1. silanol-terminated SiO2 (α-cristobalite, (101) face) with 4.9 single ≡Si–OH sites per nm², O atom (in C6H20GeHfN3O3; bonded to Ge and Hf; accepting an H bond from O) of the adsorbed product of the step Ge-O-H* + Hf(NMe2)4 → Ge-O-Hf(NMe2)3* + HNMe2 (earlier: GeCl4 binds at O-H and loses Cl as HCl, then H2O replaces the grafted group's Cl with OH, releasing HCl (three times)), surface coverage 0.61 nm⁻²: r2SCAN on r2SCAN+rVV10 geometries (remark: the product may have lower forms) Bader charge on O in the ground state -1.29 e, final-state Bader charge of O, including the core-hole charge -0.77 e, Bader electrons gained by the adsorbate upon core-hole creation (overestimates the charge transfer) 0.16